AlGaIn2N4 (Aem2) by PW91 (remark: doubtful: it includes the strain energy of another functional's geometry) → relative energy vs. I-4 ordering 8.010 meV atom⁻¹
ZnGa2Te4 (Fmm2) by HSE06+D3(BJ) (remark: doubtful: it includes the strain energy of another functional's geometry) → relative energy vs. I-4 ordering 7.150 meV atom⁻¹
BaO6SrTiZr (P4/n) by DFT-PBE (remark: doubtful: it includes the strain energy of another functional's geometry) → relative energy vs. I-4 ordering -3.990 meV atom⁻¹
SrCaZrTiO6 (P42/m) by DFT-PBE → relative energy vs. I-4 ordering 5.543 meV atom⁻¹
Al2BGaN4 (Ama2) by PBE+D3(BJ) (remark: doubtful: it includes the strain energy of another functional's geometry) → relative energy vs. I-4 ordering 5.429 meV atom⁻¹
BaSrHfSnO6 (P4/n) by DFT-PBEsol (remark: doubtful: it includes the strain energy of another functional's geometry) → relative energy vs. I-4 ordering -0.913 meV atom⁻¹
Ag2InGaTe4 (Fmm2) by DFT-PBE → relative energy vs. I-4 ordering 14.78 meV atom⁻¹
Ag2GePbS4 (Fmm2) by PET-MAD-S 1.6 (machine-learned potential) → relative energy vs. I-4 ordering -46.04 meV atom⁻¹
Ag2CdSe4Si (Fmm2) by DFT-PBE → relative energy vs. I-4 ordering 11.75 meV atom⁻¹